DFT results

Calculations on BaCuAlSi<sub>2</sub> [#119] with HISS yield a calculated energy gap of 0.00 eV.
Calculations on TiNb<sub>2</sub>CN<sub>2</sub> [#139] with r2SCAN-L yield a near-Fermi-level density of states (DOS, window half-width ≈ 0.2 eV) of 0.360 states/eV per atom.